optB86b-vdW gives Ga substituting for Cu in CuCNS (P63mc) (1 in 8) (remark: doubtful: it includes the strain energy of another functional's geometry) an energy of substitution of 0.6 eV.

SevenNet-0 (machine-learned potential) predicts that hexagonal PtSc6Se2 (P-62m, hexagonal) has a VRH shear modulus G of 28.28 GPa, an isotropic Young's modulus in the Voigt–Reuss–Hill (VRH) scheme of 77.12 GPa, an elastic stiffness constant C11 of 120.4 GPa, an elastic stiffness constant C12 of 75.46 GPa, an elastic stiffness constant C13 of 75.33 GPa and an elastic stiffness constant C33 of 161.4 GPa.

r²SCAN+rVV10 gives Nb replacing Mo in monoclinic MoW3S3Se5 (Pm, monoclinic) (on 1 of 4 sublattice sites) an a-axis lattice constant of 5.650 Å, a cell length b of 3.266 Å, a c of 12.88 Å, an average distance from the dopant site to its 6 nearest neighbors of 2.512 Å and a volumetric strain based on volume per atom of 0.054 %.

vdW-DF2 predicts that rhombohedral SnPd4Sc2Mg (R-3m, rhombohedral) has a density of states within about 0.2 eV of the Fermi energy of 0.440 states/eV per atom.

r²SCAN+rVV10 predicts that monoclinic PdCo9B4P2 (C2/m, monoclinic) (well-separated dopants) (remark: doubtful: it includes the strain energy of another functional's geometry) has an energy of the pair relative to the two isolated defects of -0.235 eV.

PBEsol+SOC gives a trigonal Ce2O2S(11-20) slab (P-3m1, trigonal) (slab thickness = 7.8 Å) a density of states within about 0.2 eV of the Fermi energy of 2.386 states/eV per atom, a maximum local spin moment of 0.826 Bohr magnetons and a magnitude of the largest atomic orbital magnetic moment of 0.775 Bohr magnetons.

r2SCAN meta-GGA gives neutral H at an interstitial site in monoclinic Cu3Ag2Pd4 (C2/m, monoclinic) (cell size N_atoms = 36) a largest atomic shift in the host crystal of 0.096 Å.

HSE06 hybrid DFT gives a neutral Mg-site vacancy (next to 7 Mg and 7 Pd) in rhombohedral Pd3Mg4 (R-3, rhombohedral) (cell size N_atoms = 28) (remark: doubtful: a label or description may not fit the structure that was computed) a density of states within about 0.4 eV of the Fermi energy of 0.335 states/eV per atom.